DFT results

Formula  Space group  Case  Theory  Remark  Result
clean (110) surface of InP  -  Cl atom (bonded to In of the surface) of reacted SiHCl3 (split into Cl2HSi (on P) and Cl (on In)), coverage 0.68 per nm²  r2SCAN ΔSCF on r2SCAN+rVV10 geometries  its lab check passed, but had no case like this; other products may be lower  BE(Cl 2p3/2) relative to E_vac of the surface prior to adsorption (single-line experimental calibration) 202.61 eV
Pd  Fm3̄m  F at a vacancy trap site, F next to 12 Pd  DFT (r2SCAN)  run without spin, though r2SCAN would give the crystal moments  F vibrational energy ħω (lowest of three modes, frozen host lattice) 10 meV; energy quantum of the second-highest of the three localised fluorine vibrations with the host held fixed 10 meV; highest vibrational mode energy ħω of F (host atoms fixed) 16 meV
Mo₂C  Pbcn  Ti solute, rich limits set by the pure elements or spontaneous vacancies, ignoring other compounds  optB86b-vdW on r2SCAN geometries  the same calculation in r2SCAN missed its lab check  Q (V_Mo mechanism, equilibrium, Mo-rich, from the most stable site) 5.42 eV; equilibrium activation energy Q for diffusion via Mo vacancies in the C-rich limit, measured from its lowest-energy site 5.14 eV
HCN adsorbed on a silicon-terminated NbSi₂(101̄2) slab precovered with 2.0 nitrogen atoms per nm²  -  1.53 nm² cell  RPBE//rev-vdW-DF2  the same calculation in rev-vdW-DF2 missed its lab check on clean surfaces; the surface itself rearranges; the search may have missed a lower arrangement of the layer  E_ad (negative = bound) -1.20 eV; ΔE_ads relative to the clean surface (positive = weaker adsorption) 0.16 eV
breaking of the Hf-O bond by aqueous F⁻ in hafnium silicate modeled as the cluster Hf(OSiH₃)₂(OH)-OSiH₃  -  3 further explicit waters, etchant at 1 mol/L, a path on which the metal first binds the new group  LC-ωPBE-D3(BJ)/SMD//B3LYP-D4  this method missed its lab check; the metal has fewer neighbors than in many solids, so may react far more easily than its film; the metal may hold too few waters; ωB97M-V's barriers on metals are below measured ones; forms with a further bridge, which can be much lower, were left out  ΔG‡ at 25 °C (maximum rise in G from the reactants or any prior minimum) 62.4 kJ/mol; log10 of the Eyring rate constant per bond (s⁻¹) at 25 °C and 1 M etchant 1.9
bulk SnF4  I4/mmm  etch reaction SnF4(s) + H2O(g) → SnF3(OH)(g) + HF(g)  RPBE//r2SCAN+rVV10  only r2SCAN+rVV10 has a lab check's verdict  overall reaction energy per atom removed 0.52 eV
a-In-Ga-O (cation ratio In:Ga = 1:1)  -  O atom (of a hydroxyl; neighbours Ga at 1.87 Å (which has 4 O), Ga at 1.94 Å (5 O); H at 0.997 Å; 1.0 Å from the defect) at an O vacancy holding two H (charge +2; as one H on metal and a hydroxyl; the missing O was bonded to 3 Ga; nearest metals Ga at 1.9 Å, Ga at 2.0 Å, Ga at 2.4 Å, In at 3.3 Å and Ga at 3.3 Å)  HSE06 ΔSCF on r2SCAN geometries  a learned potential made the glass; without the cell's charged background, about 0.2 eV higher per unit of positive charge  O 1s core-level binding energy shift relative to the O average in the defect-free film 1.68 eV
zinc blende GaAs  F4̄3m  vacancy-Mg pair (VAs–MgGa), in its lowest form at each charge  DD-r2SCAN  the spin is unsure  double acceptor level (-/2-) above E_v 1.09 eV; d(E_T − E_V)/dp, -1/-2 level -17 meV/GPa; pressure coefficient of E_C − ε(-1/-2) 131 meV/GPa